HSE06 gives Ti on Ga's site in beta-Ga2O3 in C2/m (on the 4i site with 6 O neighbours at a mean 2.00 Å) (remark: a further charge may be stable; this method missed its lab check) a most positive thermodynamically stable charge state of 1 e and a lower limit of the stable charge states of 0.00 e.
transition-state theory on PBE0-D3(BJ) on r2SCAN+rVV10 geometries predicts that one NH3 molecule in a-SiCN:H with 21 at.% H (modeled as Si46N32C26H28) (remark: not checked against measurements; the glass is a bond-switching model; may hold only below about 10^0 Pa; for the intact gas, which may also react with the glass; uncertain by an order of magnitude or more; a real film may be far more permeable; in some cells one of the path's saddles is unconfirmed, so the barrier may be too low, or a lower path may be missing, or counted from a lower form of the glass) has a log10 permeability in mol/(m s Pa) at 25 °C (dilute-gas limit, median of 5 cells) of -46.9.
LDA on PBEsol geometries predicts that Ta45Al30C25 (amorphous) (amorphized by a melt-quench cycle) (remark: some light atoms bonded to each other; a learned potential made the glass) has a density of states at the Fermi level of 0.43 states/(eV atom).
RPBE + transition-state theory with r2SCAN vibrations predicts that TiSi2 in Fddd (0.2 at.% excess Ti, with a the shortest axis and c the longest) (remark: the same calculation in r2SCAN missed its lab check on diffusion in compounds; leaves out a mechanism that could be faster; a lower path may exist) has an activation energy for net-transport (non-tracer) diffusion of Ti along the c axis at 300 °C of 3.18 eV, a lg D of Ti parallel to c at 100 °C, mass-transport diffusivity rather than tracer diffusivity, D in cm² s⁻¹ of -44.4, a lg D of Ti parallel to c at 300 °C, mass-transport diffusivity rather than tracer diffusivity, D in cm² s⁻¹ of -29.4 and a lg D of Ti parallel to c at 400 °C, mass-transport diffusivity rather than tracer diffusivity, D in cm² s⁻¹ of -25.3.
ωB97M-V//ωB97X-D3(BJ) gives the gas-phase dissociation GaBr3(NCMe)⁺ → GaBr2(NCMe) + Br⁺ (NCMe: acetonitrile) (remark: not checked against measurements) a dissociation energy (T = 0 K) of 6.25 eV.
r2SCAN+rVV10 gives a freestanding (101)-oriented HfO2 thin film 8 cation layers thick, cut from the ferroelectric orthorhombic Pca2_1 phase (polar direction c, 36 Å² surface cell with 1 H⁺ attached to the negative face and 1 Cl⁻ to the positive face) (remark: not checked against measurements) a percentage change from bulk in the separation of cation layers 1 and 2 (labelled from the positively polarised face) of -10.3 %, a percentage change from bulk in the separation of cation layers 2 and 3 (labelled from the positively polarised face) of 3.7 %, a percentage change from bulk in the separation of cation layers 3 and 4 (labelled from the positively polarised face) of -3.1 %, a percentage change from bulk in the separation of cation layers 4 and 5 (labelled from the positively polarised face) of 2.3 %, a percentage change from bulk in the separation of cation layers 5 and 6 (labelled from the positively polarised face) of -2.2 % and a percentage change from bulk in the separation of cation layers 6 and 7 (labelled from the positively polarised face) of 5.5 %.
r²SCAN predicts that wurtzite Al0.75Sc0.25N alloyed with In at 2.08% of the cation sites (cell and ions relaxed to zero stress, one Al35Sc12InN48 SQS cell, single ferroelectric domain) (remark: not checked against measurements) has an e33 of 2.09 C m⁻², an e31 of -0.68 C m⁻², an e15 of -0.27 C m⁻² and a thin-film piezoelectric stress constant e31,f (clamped) of -1.71 C m⁻².
scalar-relativistic MP2 gives the chlorine–cobalt neutral-atom pair in isolation (lowest-energy state found, zero impact parameter, as a function of c.m. collision energy) (remark: not checked against measurements) a distance of closest approach r0 at E = 1000 eV of 0.4785 Å and a distance of closest approach r0 at E = 3000 eV of 0.3215 Å.
r2SCAN molecular dynamics gives one impact of a neutral 8 eV He atom on bare W(100) surface (incident along the normal, on a line that passes 1.45 Å from W at the top and 1.70 Å from W at the top, slab at 0 K) (remark: one trajectory, not a mean) a final KE of the retained atoms (t = 118 fs) of 0.28 eV, a final potential energy gain after 118 fs of 0.36 eV and a cumulative energy removed by heat-bath damping at the end of the run (t = 118 fs) of 0.03 eV.
HSE06 on r2SCAN geometries predicts that an In atom (bonded to 5 O; 2.67 Å from the defect) at an O vacancy (charge 0; the missing O was bonded to 2 In and 1 Ga; nearest metals Ga at 1.7 Å, In at 1.9 Å, In at 2.7 Å, In at 3.5 Å and In at 3.6 Å) in amorphous InGaZnO4 (a-InGaZnO4) (remark: such values missed their lab check, which had only other elements; a learned potential made the glass) has a C_Q(¹¹⁵In) of -318 MHz.
rev-vdW-DF2 predicts that SiF2I2(ads) → SiF2I(ads) + I(ads) on Si-terminated CoSi2(111) has a Si-I separation at the saddle point for the dissociating bond of 2.67 Å, an imaginary frequency of the transition state (magnitude, rigid slab) of 67 cm⁻¹, a Bader charge on the adsorbate in the transition state (net) of -0.06 e and a ZPVE correction to the forward barrier height of -0.02 eV.
r2SCAN-D4//ωB97X-D3(BJ) gives the gas-phase dissociative ionization e⁻ + Zr(SiH3)(OMe)3 → Zr(SiH3)(OMe)2 + OCH3⁺ (rearranged) + 2 e⁻ (remark: not checked against measurements) a reaction threshold energy from thermochemistry at 0 K of 12.37 eV.